First-principles data

Calculations on N on O's site next to Si on In's site in bixbyite In2O3 (Ia-3) (charge +1, spin 1/2, on the In site with 6 O at a mean 2.19 Å, about C1 symmetry, nucleus: In with 5 O at 2.13 to 2.40 Å and 1 N at 2.14 Å, 2.14 Å from the atom with the most spin) with r2SCAN on HSE06 geometries (remark: this charge is never the stable one) yield an e²Qq/h of ¹¹⁵In of -161 MHz and a site spin magnetisation (Voronoi-cell integration) of -0.005 electrons.